Computed values

Calculations on a native Zr interstitial in monoclinic ZrO<sub>2</sub> (space group #14) (charge -1, spin 1/2, about C1 symmetry, nucleus: Zr with 7 O at 2.14 to 2.31 Å and 1 Zr at 2.67 Å, with the most spin) with r²SCAN on HSE06 geometries (remark: not checked against measurements) yield a ⁹¹Zr quadrupole coupling constant C<sub>Q</sub> of 28.8 MHz.